Computed values

r2SCAN+rVV10 gives MoTeSe in P-3m1 a density ρ of 7.23 g/cm^3, a decomposition energy (negative if stable) of 30 meV atom⁻¹ and an atomization energy per atom of 4.21 eV/atom. DFT (r2SCAN) gives TaSi15C16 in Cm a density ρ of 3.89 g/cm^3, a decomposition energy (negative if stable) of 127 meV atom⁻¹ and an atomization energy per atom of 6.44 eV/atom. r2SCAN+rVV10 predicts that ScIn3S6 in R-3 has a density ρ of 4.44 g/cm^3, a decomposition energy (negative if stable) of 20 meV atom⁻¹ and an atomization energy per atom of 4.17 eV/atom. r2SCAN+rVV10 gives GeSb2Te4 in R3m a density ρ of 6.30 g/cm^3, a decomposition energy (negative if stable) of 15 meV atom⁻¹ and an atomization energy per atom of 2.91 eV/atom. Experimentally, GeSb2Te4 (stable, layered, R-3m) has a density of 6.467 g/cm³ (calculated from lattice parameters). DFT (r2SCAN) predicts that orthorhombic ScSi in Pnma, no. 62 has a density ρ of 3.36 g/cm^3, a decomposition energy (negative if stable) of 6 meV atom⁻¹, an atomization energy per atom of 5.21 eV/atom and a Fermi-level density of states of 0.45 per eV per atom. In the lab, ScSi (CrB type, Cmcm) shows a density of 3.36 g/cm³. DFT (r2SCAN) predicts that TlSr16Sc15O40 in Cm has a density ρ of 4.62 g/cm^3, a decomposition energy (negative if stable) of 78 meV atom⁻¹ and an atomization energy per atom of 6.15 eV/atom. DFT (r2SCAN) gives AgHg2GaSe4 in I-42m a density ρ of 6.84 g/cm^3, a decomposition energy (negative if stable) of 5 meV atom⁻¹, an atomization energy per atom of 2.49 eV/atom and a Fermi-level density of states of 0.00 per eV per atom. DFT (r2SCAN) predicts that Na9ScMo6O24 in R-3 has a density ρ of 3.27 g/cm^3, a decomposition energy (negative if stable) of 15 meV atom⁻¹ and an atomization energy per atom of 5.21 eV/atom. rev-vdW-DF2 predicts that rhombohedral BiSbSe$_2$Te in R3m, no. 160 has a density ρ of 6.84 g/cm^3 and a decomposition energy (negative if stable) of -3 meV atom⁻¹. r2SCAN+rVV10 gives MgPdIn in F-43m a density ρ of 6.53 g/cm^3, a decomposition energy (negative if stable) of 70 meV atom⁻¹, an atomization energy per atom of 3.43 eV/atom and a Fermi-level density of states of 0.43 per eV per atom. r2SCAN+rVV10 gives SbPS4 in P-1 a density ρ of 3.03 g/cm^3, a decomposition energy (negative if stable) of -63 meV atom⁻¹ and an atomization energy per atom of 3.43 eV/atom. DFT (r2SCAN) predicts that CdInSbTe in R3m has a density ρ of 5.61 g/cm^3, a decomposition energy (negative if stable) of 18 meV atom⁻¹ and an atomization energy per atom of 2.46 eV/atom. DFT (r2SCAN) gives Y11Al20RuO48 in F222 a density ρ of 4.59 g/cm^3, a decomposition energy (negative if stable) of 28 meV atom⁻¹ and an atomization energy per atom of 6.70 eV/atom. r2SCAN+rVV10 predicts that ScHfSb in P4/nmm has a density ρ of 8.46 g/cm^3, a decomposition energy (negative if stable) of 12 meV atom⁻¹, an atomization energy per atom of 5.34 eV/atom and a Fermi-level density of states of 0.81 per eV per atom. r2SCAN+rVV10 gives sulvanite-type Cu$_3$Te$_4$V a density ρ of 6.25 g/cm^3, a decomposition energy (negative if stable) of -26 meV atom⁻¹ and an atomization energy per atom of 3.69 eV/atom. r2SCAN+rVV10 predicts that orthorhombic CdN$_2$Si in Pna2$_1$, no. 33 has a density ρ of 5.95 g/cm^3, a decomposition energy (negative if stable) of -3 meV atom⁻¹ and an atomization energy per atom of 4.72 eV/atom. DFT (r2SCAN) gives monoclinic Na$_2$O$_4$SiZn in Pc, no. 7 a density ρ of 3.39 g/cm^3, a decomposition energy (negative if stable) of -19 meV atom⁻¹ and an atomization energy per atom of 4.80 eV/atom. Experiment gives it a density of 3.4 g/cm³ (single crystal). DFT (r2SCAN) predicts that hexagonal Al$_3$C$_5$Hf$_3$ in P6$_3$/mmc, no. 194 has a density ρ of 8.60 g/cm^3, a decomposition energy (negative if stable) of -4 meV atom⁻¹, an atomization energy per atom of 6.89 eV/atom and a Fermi-level density of states of 0.07 per eV per atom. r2SCAN+U+rVV10 gives rhombohedral CaMnO$_{24}$Sr$_7$Ti$_7$ in R3m, no. 160 a density ρ of 5.07 g/cm^3 and a decomposition energy (negative if stable) of 11 meV atom⁻¹. DFT (r2SCAN) predicts that stannite CuGaS$_4$Zn$_2$ has a density ρ of 4.27 g/cm^3, a decomposition energy (negative if stable) of 3 meV atom⁻¹ and an atomization energy per atom of 3.53 eV/atom. DFT (r2SCAN) predicts that trigonal AlGeTe$_3$ in P$\bar{3}$1m, no. 162 has a density ρ of 5.11 g/cm^3, a decomposition energy (negative if stable) of 3 meV atom⁻¹ and an atomization energy per atom of 3.16 eV/atom. r2SCAN+rVV10 gives trigonal Hf$_5$K$_4$O$_{12}$ in P$\bar{3}$m1, no. 164 a density ρ of 6.91 g/cm^3, a decomposition energy (negative if stable) of -22 meV atom⁻¹ and an atomization energy per atom of 6.68 eV/atom. DFT (r2SCAN) predicts that AgRuTe4 in P2/m has a density ρ of 7.32 g/cm^3, a decomposition energy (negative if stable) of 105 meV atom⁻¹, an atomization energy per atom of 3.16 eV/atom and a Fermi-level density of states of 0.40 per eV per atom. DFT (r2SCAN) predicts that rutile MnO$_2$ has a density ρ of 5.25 g/cm^3, a decomposition energy (negative if stable) of -98 meV atom⁻¹ and an atomization energy per atom of 4.98 eV/atom. As measured, MnO2 (P42/mnm) has a density of 5.026 g/cm³ (rutile) and a cohesive energy of 4.4716 eV per atom (tetragonal, 0 K).